Simulation summary

Within r2SCAN+rVV10, chalcopyrite GaAlAs2 (I-42d) is found to have a D_calc of 4.52 g/cm3, a decomposition energy (negative if stable) of 4 meV per atom and an E_coh of 3.74 eV/atom.